First-principles data

At the ωB97M-V//PBE0-D3(BJ) level, the gas-phase reaction ReO3Me → ReO3 + Me shows a bond dissociation enthalpy at 298 K of 332.7 kJ/mol, a Gibbs energy of reaction at 298 K and 1 bar of 283 kJ/mol, a Gibbs energy of reaction at 500 K and 1 bar of 250 kJ/mol and a Gibbs energy of reaction at 700 K and 1 bar of 217 kJ/mol.
At the r2SCAN with HSE06 band edges level, interstitial arsenic (Asᵢ) in Si₂CN₄ (Aea2, no. 41) (remark: a lower state may be missing; a further charge may be stable) shows a highest stable charge of 3 e.
According to transition-state theory with Eckart tunneling on ωB97M-V//ωB97X-D3(BJ), the formation of IrH(Me-amd)(SiH₃)(CO)₂ from Ir(Me-amd)(CO)₂ and SiH₄ by gas-phase oxidative addition (Me-amd: N,N'-dimethylacetamidinate) (remark: this method missed its lab check on rates; may be far slower at low pressure) has a log10 of the rate constant in cm³ molecule⁻¹ s⁻¹ (100 °C, high-pressure limit) of -20.5, a log10 of the rate constant in cm³ molecule⁻¹ s⁻¹ (200 °C, high-pressure limit) of -19.1, a log10 of the rate constant in cm³ molecule⁻¹ s⁻¹ (300 °C, high-pressure limit) of -18.1 and a log10 of the rate constant in cm³ molecule⁻¹ s⁻¹ (400 °C, high-pressure limit) of -17.4.
At the r2SCAN+rVV10//rev-vdW-DF2 level, the reaction BH2N(CH3)2* → BHN(CH3)2* + H* on Mo(110) (remark: the same calculation in rev-vdW-DF2 missed its lab check) shows an activation barrier from the adsorbed reactant of 0.50 eV and an energy of the transition state relative to the gas-phase reactant of -2.28 eV.
At the rev-vdW-DF2 level, the decomposition of surface-bound Ir(CH₂CHCH₂)₂ to surface-bound Ir(CH₂CHCH₂)(CH₂CHCH) and hydrogen adatom on Ir(211) shows a C-H distance in the transition state (breaking bond) of 1.52 Å, a magnitude of the transition state's imaginary frequency (rigid slab) of 793 cm-1, a net Bader charge on the adsorbate in the transition state of -0.14 e and a zero-point correction to the forward barrier of -0.12 eV.
At the HSE06 on r2SCAN geometries level, a Ga atom (neighbours O at 1.82, 1.83, 1.87 and 1.91 Å; nearest metal Zn at 3.02 Å; 5.03 Å from the defect) at an O vacancy (charge +1; the missing O was bonded to 1 Ga and 2 Zn; nearest metals Ga at 1.7 Å, Zn at 1.9 Å, Zn at 2.3 Å, Ga at 3.0 Å and Ga at 3.5 Å) in a-GaZnO (Ga:Zn = 1:2) (remark: not checked against measurements; a learned potential made the glass; this method's Ga and In couplings were 30 to 70% too small in two measured radicals; the isotropic part lacks core polarization; this form is never the stable one in HSE06) shows an isotropic ⁶⁹Ga hyperfine coupling of 37.5 MHz, a principal ⁶⁹Ga hyperfine value (smallest in size) of 35.8 MHz, a principal ⁶⁹Ga hyperfine value (middle in size) of 35.9 MHz and a principal ⁶⁹Ga hyperfine value (largest in size) of 40.8 MHz.
At the harmonic transition-state theory on r2SCAN+rVV10//rev-vdW-DF2 level, the fragmentation of adsorbed Ti(CH₃)₂Cl₂ into Ti(CH₃)Cl₂ and CH₃ adspecies on Al-terminated Al₃Ti(110) (remark: the same calculation in rev-vdW-DF2 missed its lab check on barriers; may include the slab's own magnetism; the saddle has no imaginary mode on a rigid slab) shows a log10 of the backward rate constant in s⁻¹ (300 °C, per site at unit coverages) of 9.7.
At the r2SCAN with HSE06 band edges level, an arsenic dopant on an aluminum site (As(Al)) in wurtzite AlN (P6₃mc, no. 186) (under the most favourable growth conditions for the dopant, Δμ_As = 0 eV and Δμ_Al = -2.23 eV relative to the elemental phases) (remark: not checked against measurements) shows a formation energy with Fermi level at valence band top (charge +2) of -2.06 eV, a formation energy with Fermi level at valence band top (charge +1) of 1.37 eV, a formation energy with Fermi level at valence band top (charge 0) of 4.47 eV, a formation energy with Fermi level at valence band top (charge -1) of 9.09 eV, a formation energy with Fermi level at valence band top (charge -2) of 13.72 eV and a formation energy with Fermi level in mid gap of 3.53 eV.
According to HSE, a vacancy of Y in cubic Y2O3 (Ia-3) (charge +2, spin 3/2, on the Y site with 6 O at a mean 2.28 Å, about C2 symmetry, nucleus: O with 3 Y at 2.17 to 2.23 Å, 3.13 Å from the atom with the most spin, mean of 2 alike) (remark: the state is in doubt; the ground state is unsure) has an isotropic ¹⁷O hyperfine coupling a of -2.59 MHz, an axial ¹⁷O hyperfine coupling b (A∥ = a + 2b) of -2.58 MHz, a quadrupole coupling eQVzz/h of ¹⁷O of 1.03 MHz, a field-gradient asymmetry η of 0.86, a net spin on the atom (in its Voronoi cell) of 0.053 electrons and a net s spin on the atom (in its PAW sphere) of 0.001 electrons.
At the RPBE//r2SCAN+rVV10 level, the reaction PhCOOH → C7H5O2* + H* (by C-H scission; PhCOOH = benzoic acid) on bare W(110) slab (slab cell with a surface area of 1.13 nm²) (remark: not checked against measurements) shows a reaction energy (from the separated reactants to the adsorbed products) of -1.51 eV.
At the RPBE + dilute-defect thermodynamics level, HfSi (Pnma, no. 62) (off-stoichiometric, +0.2 at.% Si) (remark: the same calculation in r2SCAN missed its lab check on diffusion in compounds; a lower path may exist) shows an effective activation energy at 300 °C of diffusion by the Hf vacancy, formation plus migration (along c) of 4.34 eV, an effective activation energy at 300 °C of diffusion by the Si antisite-vacancy pair, formation plus migration (along c) of 3.30 eV, an effective activation energy at 300 °C of diffusion by the divacancy, formation plus migration (along c) of 5.51 eV and an effective activation energy at 300 °C of diffusion by the Hf interstitial, formation plus migration (along c) of 10.68 eV.
According to GGA-PBEsol, La,Ta-codoped polar orthorhombic ZrO₂ (Pca2₁) with 12.5% La and 12.5% Ta on the cation sites (zero stress, one Zr₂₄La₄Ta₄O₆₄ SQS supercell, best unconstrained minimum-energy path found for switching 32 f.u.) (remark: not checked against measurements; the polar phase is strongly distorted) has a switching barrier of 1.5 meV per formula unit.
At the r²SCAN level, a substitutional cadmium impurity (Cd(Ta)) in Ta (Im3̄m, no. 229) (remark: the same calculation in PBEsol missed its lab check) shows an isotropic principal value of the elastic dipole (positive if it expands the crystal) of 2.1 eV.
According to r2SCAN+rVV10, one cesium atom on an unsupported, defect-free monolayer of 1H-MoS₂ (saddle-point geometry for through-sheet diffusion) has a distance from the sheet's mid-plane of 0.00 Å, a Bader charge of Cs of 0.58 e, a Hirshfeld moment of Cs of 0.08 μB, a net spin moment of 1 μB, a shortest Cs-Mo distance of 2.45 Å and a shortest Cs-S distance of 2.73 Å.
According to PBE0-D3(BJ)/SMD//B3LYP-D4, the Si-Si oxidation step for SiGe in aqueous H₂O₂ (cluster model: SiH(GeH₃)₂-SiH₃) (3 extra explicit waters, c(etchant) = 1 mol/L, oxidation in one step) (remark: this method missed its lab check) has a Gibbs energy of the reactant complex relative to the separated reactants (25 °C) of 27.8 kJ/mol, a Gibbs energy of the transition state relative to the separated reactants (2 Si-O bonds form, Si-Si breaks, O-O breaks and 4 H transfers, 25 °C) of 119.8 kJ/mol and a Gibbs energy of the product complex relative to the separated reactants (25 °C) of -431.5 kJ/mol.
At the r2SCAN+rVV10 level, the reaction Si2H6(g) → SiH3* + SiH3* (dissociative adsorption; the two halves go to the two atoms of one dimer) at whichever two nearby dimer atoms give the lowest path (bare Ge and bare Ge) on 2×1 reconstruction of the clean Ge(001) surface (lateral cell area of 2.56 nm²) (remark: not checked against measurements) shows an adsorption energy before reaction (negative if bound) of -0.54 eV and a reaction energy (from the separated reactants to the product) of -1.96 eV.